Calculated properties

the elementary step SiCl₂I₂* + * → SiCl₂I* + I* on C54-TiSi₂(111) with Si termination was studied in harmonic transition-state theory on rev-vdW-DF2 (remark: this method missed its lab check on barriers), where its log10 of the forward rate constant in s⁻¹ (200 °C) equals 10.5, its log10 of the forward rate constant in s⁻¹ (300 °C) equals 10.9, its log10 of the forward rate constant in s⁻¹ (400 °C) equals 11.1, its log10 of the backward rate constant in s⁻¹ (300 °C, per site at unit coverages) equals 0.2 and its log10 of the reaction probability per collision from the gas (300 °C) equals -1.4.
Within r2SCAN-D4/SMD//B3LYP-D4, the aqueous cleavage of the Si-O bond of Si(OH)3-OSi(OH)3 (a cluster model of SiO2) by water (4 further explicit waters, in pure water, associative path) (remark: this method missed its lab check) is found to have a Gibbs energy barrier at 25 °C (largest rise from the reactants or any minimum reached first) of 72.4 kJ/mol and a log10 of the Eyring rate per bond in s⁻¹ (25 °C, in pure water) of 0.1.
Within r2SCAN with HSE06 band edges, C_Zr in tetragonal ZrO₂ is found to have a highest stable charge of 4 e and a lowest stable charge of -4 e.
Within PBEsol ΔSCF on r2SCAN+rVV10 geometries, a surface Ti atom (bonded to 5 N, and to N of the adsorbate; 0.1 Å below the adsorbate-free surface's top heavy atom) beside intact adsorbed NF3 on clean TiN(100) slab (θ = 0.86 nm⁻²) (remark: its lab check passed, but had no case like this; its calibration, in a metal, may not carry over; at best metastable, as a reacted form is lower) is found to have a core-level Ti 2p3/2 binding energy (from the Fermi level, calibrated to one measured line) of 454.73 eV.
Within r2SCAN on r2SCAN+rVV10 geometries, Sc in place of Al paired with a vacancy of N at the 180° domain wall on (10-10) in wurtzite AlN (the zigzag inversion boundary IDB*, charge +1, defect at (0.333, 0.667, 0) and (0.333, 0.667, -0.5) of the non-polar parent's cell, one defect per 93 Å² of wall, wall moving held flat) (remark: not checked against measurements; uncorrected for its images' field, which can attract the wall) is found to have a barrier for the wall to step through the defect (easier direction) of 3.070 eV, a barrier for the wall to step through the defect (harder direction) of 3.373 eV, a highest overall climb for the wall to pass the defect (easier direction) of 3.374 eV and a highest overall climb for the wall to pass the defect (harder direction) of 3.596 eV.
Within PBE0-D3(BJ), gaseous [PbI2]2 is found to have a dipole moment of 3.52 D, a HOMO energy of -7.08 eV, a computed HOMO-LUMO gap of 4.68 eV, a zero-point energy of 6.0 kJ/mol, a standard entropy at 298 K of 514 J/(mol K) and a harmonic wavenumber of the strongest infrared band of 156 cm-1.
a freestanding HfO₂ membrane with (101) faces and 5 cation layers, derived from the tetragonal P42/nmc polymorph (1 oxygen per 45 Å² of each face exchanged for 2 chlorine apiece, indices for lattice parameters 3.6, 3.6 and 5.2 Å) was studied in one-shot HSE06 on r2SCAN+rVV10 orbitals and geometries (remark: not checked against measurements; the k-mesh can miss a band edge), where its electron affinity (from the bulk band edge, mean of both faces) equals 3.05 eV.
Within HSE06 ΔSCF on r2SCAN+rVV10 geometries, a C atom (in C5H13O2Si; bonded to 3 H and O; 2.1 Å above the adsorbate-free surface's top heavy atom) of the adsorbed product of the step N-H* + Si(nPr)(OMe)3 → N-Si(nPr)(OMe)2* + MeOH on β-Si₃N₄(0001) (6.0 NH₂/nm², 6.0 NH/nm²) (θ = 0.67 nm⁻²) (remark: not checked against measurements; the product may have lower forms) is found to have a core-level C 1s binding-energy shift (relative to C bonded to 3 H and O in gaseous Si(nPr)(OMe)3) of -1.67 eV.